Calculated properties

| Formula | System | Method | Remark | Result |
|---|---|---|---|---|
| AlN(0001) carrying 3 F per 4 outermost Al | recoil ejection of AlF2 from the surface, 18.94 eV outward normal kick, whole AlF2 moiety with shared ligands, anchored by 3 Al-N and 2 F-Al bonds, Al 1.69 Å below the highest atom, 1.00 nm² cell, 0 K, 1 trajectory | r²SCAN molecular dynamics | - | force pulling the AlF2 back (at 78.32 fs) 2.12 eV/Å; force pulling the AlF2 back (at 100.63 fs) 0.37 eV/Å |
| N on O's site with added F near the interface of amorphous HfO2 on amorphous In2O3 | 2.3 Å into the amorphous In2O3 from interface 1 | TASK | one site in one model; includes a wider rearrangement of the stack; the same calculation in HSE06 missed its lab check | transition level above valence band of amorphous In2O3 (+4/+3) 1.00 eV |
| H2O2 + Se(GeH3)(GeH2OH) reaction yielding H2O + Se(GeH3)(OGeH2OH) in water | undissociated species, c = 1 mol/L, pure H2O as implicit solvent only | ωB97M-V/C-PCM//B3LYP-D4 | checked against only a few measurements | Gibbs energy of reaction at 25 °C -180.1 kJ/mol |
| CoCl2 (10-14) with one CoCl2 unit added | reaction Co(DME)* + 2 Cl* → CoCl2(DME)(g) (DME = 1,2-dimethoxyethane) at the added Co atom (originally bonded to 4 Cl), lateral cell area of 1.49 nm² | ωB97M-V//r²SCAN+rVV10 | not checked against measurements | desorption energy of the etch product 1.88 eV |